When Zr2GaC in No. 160 is calculated with r2SCAN meta-GGA, the shear modulus is 88.2 GPa, the Young's modulus is 217 GPa, the Poisson ratio is 0.23, the density is 6.44 g/cm³, the hydrostatic bulk modulus is 132 GPa and the universal anisotropy index is 0.10.
We ran r2SCAN meta-GGA on CuGa2 in No. 140 and found that its shear modulus is 33.4 GPa, its Young's modulus is 90.0 GPa, its Poisson ratio is 0.35, its density is 7.53 g/cm³, its hydrostatic bulk modulus is 98.9 GPa and its universal anisotropy index is 0.60.
We ran r2SCAN meta-GGA on ScMgRh4Al2 in No. 123 and found that its shear modulus is 94.6 GPa, its Young's modulus is 241 GPa, its Poisson ratio is 0.27, its density is 7.77 g/cm³, its hydrostatic bulk modulus is 176 GPa and its universal anisotropy index is 0.02.
We ran r2SCAN meta-GGA on Rh5CuGa6 in Immm and found that its shear modulus is 41.2 GPa, its Young's modulus is 115 GPa, its Poisson ratio is 0.40, its density is 10.2 g/cm³, its hydrostatic bulk modulus is 191 GPa and its universal anisotropy index is 6.4.
We ran r2SCAN meta-GGA on TiTaMoRu in No. 216 and found that its shear modulus is 96.9 GPa, its Young's modulus is 255 GPa, its Poisson ratio is 0.32, its density is 11.4 g/cm³, its hydrostatic bulk modulus is 232 GPa and its universal anisotropy index is 0.34.
We ran r2SCAN meta-GGA on ZrCoGa5 in No. 123 and found that its shear modulus is 64.0 GPa, its Young's modulus is 163 GPa, its Poisson ratio is 0.27, its density is 7.48 g/cm³, its hydrostatic bulk modulus is 119 GPa and its universal anisotropy index is 0.16.
We ran r2SCAN meta-GGA on Ba2SrTaO6 in No. 14 and found that its shear modulus is 39.9 GPa, its Young's modulus is 106 GPa, its Poisson ratio is 0.33, its density is 6.46 g/cm³, its hydrostatic bulk modulus is 102 GPa and its universal anisotropy index is 0.84.
When BaSr3Ge2 in No. 26 is calculated with r2SCAN meta-GGA, the shear modulus is 17.0 GPa, the Young's modulus is 42.6 GPa, the Poisson ratio is 0.25, the density is 4.30 g/cm³, the hydrostatic bulk modulus is 28.8 GPa and the universal anisotropy index is 0.19.